Simulation summary

According to DD-RSH-CAM, c-boron nitride has a calculated E_g (DD-RSH-CAM) of 6.58 eV. Experimentally, BN (F-43m) has a band gap of 6.4 eV (zincblende, 300 K, indirect). According to r²SCAN, a Hf₃C(101̄7) slab [R3̄m] has a work function φ of 3.65 eV.